Computed values

| formula | system | theory | remark | initial-state In 1s binding-energy shift (relative to its element's mean in the defect-free film) [eV] | initial-state In 1s binding-energy shift (relative to the same atom without the defect) [eV] |
|---|---|---|---|---|---|
| amorphous InGaZnO4 of low density (5.53 g/cm³) | In atom (bonded to 6 O; to 5 O without the defect; 2.69 Å from the defect) at interstitial H (charge +1; as a hydroxyl; nearest metals Zn at 2.6 Å, In at 2.7 Å, In at 2.8 Å, Ga at 3.2 Å and Ga at 3.2 Å) | r²SCAN | not checked against measurements; a learned potential made the glass; includes a lasting rearrangement of the glass; without the cell's charged background, about 0.2 eV higher per unit of positive charge; with the core hole its sign may differ | 0.39 | 0.04 |